Relaxed structures from a DFT study of these cases:
- the reaction Co(HCOO)* + Cl* + HCOOH(g) → Co(HCOO)2* + HCl(g) at the added Co atom (originally bonded to 4 Cl) on CoCl2(10-14) with one added CoCl2 unit
- the reaction Co(HCOO)2* → Co(HCOO)2(g) at the added Co atom (originally bonded to 4 Cl) on CoCl2(10-14) with one added CoCl2 unit
- the reaction Co* + 2 Cl* → CoCl2(g) at the added Co atom (originally bonded to 4 Cl) on CoCl2(10-14) with one added CoCl2 unit
- the reaction Co* + 2 Cl* + 2 HCOOH(g) → Co(HCOO)2(g) + 2 HCl(g) at the added Co atom (originally bonded to 4 Cl) on CoCl2(10-14) with one added CoCl2 unit
- the etch reaction CoCl2(s) + 2 HCOOH(g) → Co(HCOO)2(g) + 2 HCl(g) of bulk CoCl2 (R-3m)
- the added Co atom (originally bonded to 4 Cl) carrying 1 HCOO (the surface has 1 Cl fewer) on CoCl2(10-14) with one added CoCl2 unit
- the added Co atom (originally bonded to 4 Cl) carrying 2 HCOO (the surface has 2 Cl fewer) on CoCl2(10-14) with one added CoCl2 unit

They can include metastable forms and reference structures, such as a clean host or a free molecule. Learned potentials proposed many of the starting structures, and made any amorphous part.

A slab (C2Cl48Co25H2O4, net moment 75 μB), relaxed in r2SCAN+rVV10 with the first 18 atoms held:
81
Lattice="12.6963 0 0 4.9352 11.6979 0 0 0 30" pbc="T T F"
Cl 12.586 0.162 6.004
Cl 2.826 2.115 6
Cl 5.766 4.064 6.002
Cl 8.706 6.013 6.003
Cl 11.646 7.96 6.004
Cl 14.584 9.909 6.005
Cl 7.898 0.851 6.411
Cl 10.836 2.801 6.411
Cl 13.774 4.753 6.413
Cl 4.016 6.702 6.414
Cl 6.955 8.65 6.414
Cl 9.894 10.598 6.411
Co 10.335 0.365 6.519
Co 13.272 2.317 6.518
Co 3.514 4.268 6.518
Co 6.454 6.216 6.52
Co 9.395 8.165 6.52
Co 12.332 10.114 6.519
Co 7.792 1.007 8.816
Co 10.729 2.951 8.818
Co 13.667 4.906 8.811
Co 3.918 6.867 8.835
Co 6.846 8.822 8.84
Co 9.785 10.76 8.826
Cl 10.195 0.566 8.861
Cl 5.408 1.411 8.858
Cl 13.129 2.518 8.852
Cl 8.345 3.359 8.867
Cl 3.378 4.48 8.85
Cl 11.281 5.309 8.866
Cl 6.319 6.439 8.856
Cl 14.233 7.262 8.879
Cl 9.254 8.382 8.856
Cl 4.464 9.222 8.927
Cl 12.193 10.323 8.857
Cl 7.406 11.163 8.904
Cl 13.596 4.971 11.242
Cl 7.716 1.111 11.257
Co 5.343 1.532 11.294
Cl 2.964 1.957 11.265
Cl 10.654 3.052 11.255
Co 8.28 3.462 11.31
Cl 5.892 3.915 11.285
Co 11.217 5.387 11.307
Cl 8.819 5.847 11.297
Cl 3.865 6.934 11.278
Co 14.17 7.306 11.314
Cl 11.758 7.772 11.297
Cl 6.815 8.909 11.295
Cl 9.736 10.864 11.284
Co 4.418 9.316 11.381
Co 7.343 11.272 11.369
Cl 4.974 11.677 11.438
Cl 14.681 9.644 11.467
Co 2.767 2.205 13.586
Co 5.771 4.131 13.624
Co 8.718 6.073 13.631
Co 11.693 7.947 13.622
Cl 10.189 0.416 13.68
Cl 5.258 1.701 13.705
Cl 8.187 3.611 13.734
Cl 11.093 5.526 13.733
Cl 14.017 7.282 13.745
Cl 4.388 9.404 13.778
Cl 7.319 11.484 13.81
Co 12.639 0.167 13.946
Cl 13.212 2.484 13.922
Co 14.681 9.594 13.916
O 12.539 9.771 14.098
Cl 3.527 4.325 14.155
Cl 6.488 6.28 14.163
Cl 9.475 8.243 14.168
H 10.853 10.686 14.76
C 11.95 10.688 14.783
O 12.523 11.558 15.457
Co 14.46 11.646 15.811
O 12.442 0.19 15.918
Cl 14.794 9.477 16.286
C 11.878 0.914 16.772
O 10.629 1.036 16.939
H 12.51 1.486 17.465

A slab (C2Cl48Co25H2O4, net moment 75 μB), relaxed in r2SCAN+rVV10 with the first 18 atoms held:
81
Lattice="12.6963 0 0 4.9352 11.6979 0 0 0 30" pbc="T T F"
Cl 12.586 0.162 6.004
Cl 2.826 2.115 6
Cl 5.766 4.064 6.002
Cl 8.706 6.013 6.003
Cl 11.646 7.96 6.004
Cl 14.584 9.909 6.005
Cl 7.898 0.851 6.411
Cl 10.836 2.801 6.411
Cl 13.774 4.753 6.413
Cl 4.016 6.702 6.414
Cl 6.955 8.65 6.414
Cl 9.894 10.598 6.411
Co 10.335 0.365 6.519
Co 13.272 2.317 6.518
Co 3.514 4.268 6.518
Co 6.454 6.216 6.52
Co 9.395 8.165 6.52
Co 12.332 10.114 6.519
Co 7.784 1.013 8.816
Co 10.73 2.96 8.819
Co 13.673 4.904 8.825
Co 3.915 6.858 8.826
Co 6.854 8.812 8.832
Co 9.785 10.76 8.825
Cl 10.19 0.574 8.861
Cl 5.396 1.416 8.859
Cl 13.131 2.521 8.854
Cl 8.345 3.366 8.875
Cl 3.378 4.47 8.851
Cl 11.294 5.317 8.884
Cl 6.32 6.429 8.853
Cl 14.231 7.254 8.899
Cl 9.263 8.377 8.856
Cl 4.464 9.217 8.895
Cl 12.191 10.327 8.857
Cl 7.407 11.157 8.902
Cl 10.664 3.06 11.249
Cl 7.693 1.116 11.252
Co 5.315 1.541 11.291
Cl 2.926 1.936 11.305
Co 8.282 3.462 11.32
Cl 5.886 3.916 11.299
Cl 13.621 4.978 11.274
Co 11.24 5.387 11.329
Cl 8.842 5.845 11.333
Cl 3.872 6.92 11.259
Cl 11.795 7.773 11.346
Cl 6.809 8.883 11.269
Co 4.405 9.302 11.32
Cl 9.739 10.862 11.28
Co 14.198 7.314 11.355
Cl 14.671 9.667 11.428
Co 7.343 11.241 11.368
Cl 4.971 11.656 11.431
Cl 10.206 0.548 13.545
Co 2.79 2.155 13.644
Co 5.765 4.123 13.642
Cl 5.23 1.694 13.708
Cl 8.191 3.579 13.734
Co 8.766 6.021 13.677
Co 11.777 7.903 13.676
Cl 4.369 9.302 13.694
Cl 11.161 5.488 13.753
Cl 14.123 7.392 13.824
Cl 7.329 11.381 13.797
Co 12.652 0.054 13.939
Co 14.696 9.807 13.884
Cl 3.513 4.319 14.147
O 12.577 9.778 14.131
Cl 13.252 2.316 14.156
Cl 6.526 6.254 14.19
Cl 9.544 8.182 14.212
H 10.773 10.559 14.647
C 11.861 10.689 14.698
O 12.312 11.676 15.287
Co 9.216 0.521 15.594
O 17.167 11.291 15.846
O 15.096 10.369 15.86
C 16.208 10.749 16.409
Cl 9.534 1.984 17.116
H 16.274 10.579 17.491

A slab (C2Cl48Co25H2O4, net moment 75 μB), relaxed in r2SCAN+rVV10 with the first 18 atoms held:
81
Lattice="12.6963 0 0 4.9352 11.6979 0 0 0 30" pbc="T T F"
Cl 12.586 0.162 6.004
Cl 2.826 2.115 6
Cl 5.766 4.064 6.002
Cl 8.706 6.013 6.003
Cl 11.646 7.96 6.004
Cl 14.584 9.909 6.005
Cl 7.898 0.851 6.411
Cl 10.836 2.801 6.411
Cl 13.774 4.753 6.413
Cl 4.016 6.702 6.414
Cl 6.955 8.65 6.414
Cl 9.894 10.598 6.411
Co 10.335 0.365 6.519
Co 13.272 2.317 6.518
Co 3.514 4.268 6.518
Co 6.454 6.216 6.52
Co 9.395 8.165 6.52
Co 12.332 10.114 6.519
Co 7.789 1.011 8.826
Co 10.726 2.964 8.829
Cl 3.377 4.479 8.849
Co 13.661 4.905 8.821
Co 3.918 6.862 8.822
Co 6.854 8.811 8.829
Co 9.794 10.758 8.821
Cl 10.188 0.576 8.86
Cl 5.407 1.419 8.86
Cl 13.125 2.519 8.851
Cl 8.346 3.362 8.892
Cl 11.282 5.308 8.901
Cl 6.327 6.432 8.853
Cl 14.222 7.258 8.869
Cl 9.26 8.379 8.86
Cl 4.472 9.216 8.888
Cl 12.194 10.326 8.861
Cl 7.41 11.16 8.879
Cl 3.878 6.947 11.249
Cl 7.701 1.116 11.282
Co 5.317 1.553 11.287
Cl 2.916 1.954 11.276
Cl 10.658 3.045 11.284
Co 8.278 3.466 11.343
Cl 5.879 3.923 11.288
Cl 13.617 4.961 11.251
Cl 8.837 5.837 11.342
Co 14.161 7.336 11.285
Cl 6.794 8.913 11.281
Co 4.409 9.301 11.342
Cl 9.73 10.877 11.269
Co 7.348 11.262 11.322
Cl 4.944 11.687 11.319
Co 11.24 5.392 11.372
Cl 11.774 7.737 11.423
Cl 14.719 9.708 11.369
Co 2.796 2.216 13.611
Co 5.758 4.183 13.625
Co 12.616 0.169 13.66
Cl 5.19 1.744 13.698
Co 8.758 6.069 13.681
Cl 14.194 7.297 13.668
O 12.487 9.89 13.651
Cl 7.277 11.423 13.736
Cl 8.154 3.609 13.76
Cl 11.139 5.471 13.814
Cl 4.33 9.482 13.789
Co 14.55 9.677 13.773
Co 11.817 7.854 13.927
Cl 10.258 0.428 13.961
Cl 3.497 4.367 14.131
H 10.717 10.754 14.096
Cl 13.245 2.326 14.171
Cl 6.495 6.312 14.153
Cl 9.497 8.212 14.184
C 11.796 10.762 14.288
O 12.238 11.59 15.104
O 12.413 8.24 15.85
O 14.203 9.632 15.806
Co 14.026 11.657 15.906
C 13.281 8.929 16.392
H 13.297 8.982 17.489
Cl 9.5 1.024 17.698
